Simulation summary

HSE06 on r²SCAN geometries gives a Zn atom (neighbours O at 2.05, 2.07, 2.15, 2.20 and 2.46 Å; nearest metal Ga at 2.77 Å; 3.36 Å from the defect) at an O vacancy holding one H (charge 0; as H on metal; the missing O was bonded to 2 In and 1 Ga; nearest metals Ga at 1.7 Å, In at 2.0 Å, In at 2.4 Å, Ga at 3.3 Å and Zn at 3.4 Å) in a-InGaZnO4 obtained at a quenching rate of 3 K ps⁻¹ (remark: not checked against measurements; a learned potential made the glass; it may ionize in a larger cell; the isotropic part lacks core polarization; this form is never the stable one in HSE06) an isotropic ⁶⁷Zn hyperfine coupling of 163 MHz, a principal ⁶⁷Zn hyperfine value (smallest in size) of 155 MHz, a principal ⁶⁷Zn hyperfine value (middle in size) of 158 MHz and a principal ⁶⁷Zn hyperfine value (largest in size) of 177 MHz.
r²SCAN+rVV10 gives an orthorhombic (Pca2_1) ZrO2(001) ferroelectric capacitor with C-terminated TiC(111) electrodes at zero bias (8 cation planes thick, rock-salt TiC strained to fit the film, single domain, polarization counted from cubic fluorite, polarity named as it started, at the interface that the polarization points away from) (remark: not checked against measurements; the film didn't stay uniform, so its phase and any polarization are only the starting ones; an electrode reconstructed; an interface reacted; the film reconstructed here) an areal density of contacts from the film's Zr to the electrode's C of 17.5 per nm², a shortest length of contacts from the film's Zr to the electrode's C of 2.29 Å, a mean length of contacts from the film's Zr to the electrode's C of 2.57 Å, an areal density of contacts from the film's Zr to the electrode's Ti of 15.0 per nm², a shortest length of contacts from the film's Zr to the electrode's Ti of 3.56 Å and a mean length of contacts from the film's Zr to the electrode's Ti of 3.76 Å.